{"formula": "Sr2AlGeP", "sg": "No. 11", "case": "(010) facet, slab thickness = 8.5 Å", "xc": "LDA", "ionization potential [eV]": 2.60}
{"formula": "GaAlBi2", "sg": "R3m", "case": "(11-20) surface, 6.7 Å film", "xc": "HSE06", "ionization potential [eV]": 4.54}
{"formula": "CsAgCl2", "case": "(001) thin film, approximately 11 Å thick", "xc": "optB88-vdW", "ionization potential [eV]": 5.69}
{"formula": "ordered SnS1.2Se0.8", "case": "2D sheet", "xc": "PBEsol", "ionization potential [eV]": 6.16}
{"formula": "AgSbTe2", "sg": "Fd-3m", "case": "(110) surface, 12.0 Å film", "xc": "LDA", "ionization potential [eV]": 4.54}
{"formula": "SnS2", "sg": "R-3m", "case": "sheet, 2 layers", "measured": "SnS2 (P-3m1): ionisation energy = 6.54 eV", "xc": "r2SCAN+rVV10", "ionization potential [eV]": 7.07}
{"formula": "BeP2", "sg": "P41212", "case": "(001) surface, 4.2 Å film", "xc": "PBEsol", "ionization potential [eV]": 5.48}
{"formula": "Na3CoO2", "sg": "No. 136", "case": "(100) facet, slab thickness = 4.6 Å", "xc": "HSE06", "ionization potential [eV]": 3.24}
{"formula": "Ba4BiI5", "sg": "No. 71", "case": "(100) facet, slab thickness = 10.3 Å", "xc": "BEEF-vdW", "ionization potential [eV]": 3.48}
{"formula": "CdO", "case": "(110) thin film, around 11 angstroms thick, outermost cadmium swapped out for zinc", "xc": "LDA", "ionization potential [eV]": 6.11}
{"formula": "HfS2", "case": "Ti substituting for Hf in a sheet, 6.25% Ti", "xc": "PBEsol", "ionization potential [eV]": 6.26}
{"formula": "NaBaHgBi", "sg": "No. 216", "case": "(110) facet, slab thickness = 8.5 Å", "xc": "PBEsol", "ionization potential [eV]": 3.35}
{"formula": "BiAlO3", "case": "(100) thin film, ~8 Å thick, indexed on the ordered crystal's axes", "xc": "PBEsol", "ionization potential [eV]": 5.62}
{"formula": "InGa2Te3", "case": "2D sheet", "xc": "r2SCAN", "ionization potential [eV]": 5.29}
{"formula": "SrCaGe", "sg": "No. 216", "case": "(110) facet, slab thickness = 13.0 Å", "xc": "HSEsol", "ionization potential [eV]": 3.32}
{"formula": "Sr3CoC3N3", "sg": "No. 176", "case": "(0001) facet, slab thickness = 5.3 Å", "xc": "r2SCAN+rVV10", "ionization potential [eV]": 2.31}
{"formula": "LiYbO2", "case": "(001) thin film, around 7 angstroms thick, outermost ytterbium swapped out for yttrium", "xc": "rMS-RPBEl", "remark": "4f levels left out", "ionization potential [eV]": 4.84}
{"formula": "ZnSiO3", "sg": "Pnc2", "case": "(010) surface, 7.2 Å film", "xc": "PBEsol", "ionization potential [eV]": 6.76}
{"formula": "CaZrO3", "sg": "R3c", "case": "(11-20) surface, 5.6 Å film", "xc": "HSE06", "ionization potential [eV]": 6.61}
{"formula": "ordered BaS0.2Se0.8", "sg": "No. 71", "case": "(100) facet, slab thickness = 9.2 Å", "xc": "r2SCAN", "ionization potential [eV]": 4.08}
{"formula": "CaThI6", "sg": "No. 12", "case": "2D sheet, thickness of 3 layers", "xc": "HISS+SOC", "ionization potential [eV]": 7.25}
{"formula": "Cd4HgSeTe4", "sg": "No. 8", "case": "(010) facet, slab thickness = 9.1 Å", "xc": "PBEsol", "ionization potential [eV]": 5.25}
{"formula": "Bi5SbSe3Te6", "case": "neutral antisite Se on the Te sublattice (Se_Te) (site 4 of 6) in a sheet, 30 atoms/cell", "xc": "PBEsol", "remark": "doubtful", "ionization potential [eV]": 5.44}
{"formula": "K2NaBi", "sg": "No. 194", "case": "(10-10) facet, slab thickness = 9.8 Å", "xc": "r2SCAN", "ionization potential [eV]": 2.46}